Simulation summary

DD-PBE0 gives a V_{Cd}⁰ center in CdO [No. 87] (24 atoms per supercell) a computed ε(lowest unoccupied) − ε(highest occupied) of 0.760 eV, a net spin magnetization integrated over the cell of 2 μB and a max. atomic spin moment ms of 0.701 μB.